Calculations on Zn2Si2As3P [C2] with DFT-r2SCAN yield a rms displacement along one axis at 0 K (Zn) of 0.046 Å, a rms displacement along one axis at 0 K (Si) of 0.048 Å, a rms displacement along one axis at 0 K (As) of 0.040 Å and a rms displacement along one axis at 0 K (P) of 0.047 Å.
Calculations on Mg3IrCu2 [P-3m1] with DFT-r2SCAN yield a field gradient Vzz (Ir) of -2.87 ×10²¹ V/m², a field gradient's asymmetry (Ir) of 0.00, a quadrupole coupling size (Ir) of 56.7 MHz and a highest NQR line (Ir) of 28.3 MHz.